First-principles data

K$_{3}$ScH$_{5}$F (P1) by DFT (r2SCAN) (remark: doubtful) => hole mass (harmonic mean over directions) 2.108 m_e
Sr3Pb5O8 (Cm) by rev-vdW-DF2 => hole mass (harmonic mean over directions) 0.429 m_e
Hf$_{3}$Zr$_{2}$S$_{2}$Se$_{8}$ (Cm), two-dimensional crystal, 1L nanosheet by rVV10 => hole mass (harmonic mean over directions) 0.192 m_e
HfTeSCl2 (Cm) by v2-sregTM => hole mass (harmonic mean over directions) 0.658 m_e, median energy of the optical transitions 4.388 eV
AlIn$_{2}$GaP$_{3}$Sb (Pm) by r²SCAN+rVV10+SOC => hole mass (harmonic mean over directions) 0.170 m_e, energy of mixing from In3GaP3Sb and Al3GaP3Sb in the Amm2 structure 4.974 meV/atom
Th$_{2}$NAsO (P2/m) by TASK => hole mass (harmonic mean over directions) 0.772 m_e
Sn$_{2}$PtS$_{6}$ (C2/m), two-dimensional crystal, 2 monolayers by r²SCAN+D3(BJ) (remark: doubtful) => hole mass (harmonic mean over directions) 0.508 m_e
PbO (P6$_{3}$mc), two-dimensional crystal, 4 monolayers by TASK => hole mass (harmonic mean over directions) 2.089 m_e
YHBrI (P$\bar{3}$m1), two-dimensional crystal, 3 monolayers by MS0 => hole mass (harmonic mean over directions) 1.059 m_e
MgAcReO$_{6}$ (P312) by TASK => hole mass (harmonic mean over directions) 2.026 m_e
Cd$_{6}$S$_{5}$Te (C2) by DFT (r2SCAN) => hole mass (harmonic mean over directions) 0.344 m_e
SnSiGe$_{2}$Se$_{8}$ (C2) by DFT (r2SCAN) => hole mass (harmonic mean over directions) 0.593 m_e, shear modulus (Hill average) 12.17 GPa, Young's modulus (Hill average) 30.16 GPa, energy of mixing from SnGe3Se8 and SnSi3Se8 in the C2 structure 1.061 meV/atom, Poisson's ratio (Hill average) 0.239, longitudinal speed of sound in a polycrystal 2.835 km/s